With ωB97X-D3(BJ), we obtain for the gas-phase addition Nb((CH3)3CN)(N(CH3)2)3 + H2O → Nb((CH3)3CNH)(N(CH3)2)3(OH) a Hirshfeld charge on Nb in the product of 0.87 e.
With ωB97X-D3(BJ), we obtain for the gas-phase insertion NbF5 + SiCl2 → Nb(SiCl2F)F4 a Hirshfeld charge on Nb in the product of 0.96 e and a Hirshfeld charge on Si in the product of 0.27 e.
With ωB97X-D3(BJ), we obtain for the gas-phase oxidative addition NbCp(CO)3 + SiH4 → NbH(SiH3)Cp(CO)3 a Hirshfeld charge on Nb in the product of 0.30 e.
With ωB97X-D3(BJ), we obtain for the homogeneous gas reaction NbI5 + SiH2 → Nb(SiH2I)I4 (bond insertion) (remark: the bond is only partly broken in the product) a Hirshfeld charge on Nb in the product of 0.37 e and a Hirshfeld charge on Si in the product of 0.12 e.
Calculations on the homogeneous gas reaction Nb(CH3)3Cl2 + SiH2 → Nb(SiH2Cl)(CH3)3Cl (bond insertion) with ωB97X-D3(BJ) (remark: the bond is only partly broken in the product) yield a Hirshfeld charge on Nb in the product of 0.65 e and a Hirshfeld charge on Si in the product of 0.18 e.